a ZnHg2Te3(11-20) slab in #156 (slab thickness = 9.0 Å) was studied in HSE12s, where its ionization potential (IP) equals 5.55 eV.
Within PBEsol, a LaK3Br6(11-20) slab in #148 (slab thickness = 12.4 Å) is found to have an ionization potential (IP) of 6.16 eV.
an AuAgCa2As2(11-20) slab in #187 (slab thickness = 4.4 Å) was studied in r2SCAN+SOC, where its ionization potential (IP) equals 4.05 eV.
a SnAg2Se3(010) slab in #36 (slab thickness = 7.3 Å) was studied in PBEsol, where its ionization potential (IP) equals 5.34 eV.
a WBaO4(001) slab in #11 (slab thickness = 14.6 Å) was studied in HSE06, where its ionization potential (IP) equals 6.95 eV.
Within rVV10, a freestanding sheet of Sn3V2S10 in #12 (2-layer-thick film) is found to have an ionization potential (IP) of 6.27 eV.
Within HSE06, an ordered Mg0.4Cd0.6S(100) slab in #119 (slab thickness = 4.1 Å) is found to have an ionization potential (IP) of 6.78 eV.
Within HSE06, vanadium replacing Mo in a sheet of MoCu2Se4 (substitution level 1/4) is found to have an ionization potential (IP) of 5.93 eV.
Within TM, the (100) surface of Cd5S4Te in I-4m2 (8.5 Å film) is found to have an ionization potential (IP) of 5.29 eV.
a ReRbO4(001) slab in #88 (slab thickness = 6.5 Å) was studied in r2SCAN, where its ionization potential (IP) equals 7.73 eV.
a SnCdK2S4(100) slab in #5 (slab thickness = 7.1 Å) was studied in r2SCAN+D3(BJ), where its ionization potential (IP) equals 5.98 eV.
Within HSE06, a Zn3SSe2(010) slab in #9 (slab thickness = 11.8 Å) is found to have an ionization potential (IP) of 6.40 eV.